Calculated properties

PBEsol gives a palladium dopant on a cobalt site (site 3 of 3) in Ti<sub>2</sub>Co<sub>3</sub>Sn<sub>2</sub> [R3m] (substitution level 1/12) an energy of substitution of -0.03 eV.
r2SCAN predicts that a (001) film of TiNiAl<sub>2</sub> (film thickness ~12 Å, plane indexed on the ordered lattice, Cu replacing the outermost Al atoms) has a mean density of states in a window of roughly ±0.2 eV centred on E<sub>F</sub> of 0.528 states/eV per atom.
r2SCAN predicts that KCaAs(100) surface [P4/nmm] (d<sub>slab</sub> = 10.1 Å) has an IP of 3.27 eV.
PBEsol gives a lanthanum dopant on a niobium site in Nb<sub>3</sub>S<sub>4</sub> [P6<sub>3</sub>/m] (substitution level 1/12) a mean density of states in a window of roughly ±0.4 eV centred on E<sub>F</sub> of 0.393 states/eV per atom.